Computed values

Crystal & Case & Theory & Remark & Result \\
\hline
a free-standing (111) film of 5 cation layers cut from cubic P-43m ZrO2 & at -6% biaxial strain, bare, held to its symmetry & r2SCAN+rVV10 & not checked against measurements; keeps its phase only while its symmetry is held & vacuum-level shift on going from the negatively to the positively polarised face -0.18 eV \\
a free-standing (011) film of 4 cation layers cut from polar orthorhombic (Pca21) Hf0.5Zr0.5O2 & polar axis c, Hf and Zr in alternate planes, with 3 H2O taken up on each face and 1 × (H⁺ taken off on the positive face and H⁺ added on the negative face) per 37 Å² cell & HSE06 on r2SCAN+rVV10 geometries & not checked against measurements; sensitive to the arrangement of H & vacuum-level shift on going from the negatively to the positively polarised face 0.92 eV; ionisation potential shift relative to the clean slab (measured from the bulk valence band maximum, averaged over the two faces) -0.01 eV \\
a free-standing (011) film of 8 cation layers cut from polar orthorhombic (Pca21) HfO2 & polar axis c, with 1 × (Cl⁻ added on the positive face and H⁺ added on the negative face) per 37 Å² cell & r2SCAN on r2SCAN+rVV10 geometries & not checked against measurements; sensitive to the arrangement of H & vacuum-level shift on going from the negatively to the positively polarised face 2.74 eV \\